First-principles data

cubic Rb2NaPBr6 in #225 | r2SCAN+rVV10 shifted to the HSE06 gap | static index of refraction (electronic only) 2.07 | ion-clamped dielectric constant 4.28 | index of refraction at 589 nm 2.22 | V-number 8.1 | threshold energy for direct absorption of 1 per micrometer 3.06 eV | computed absorption onset relative to the band gap 0.27 eV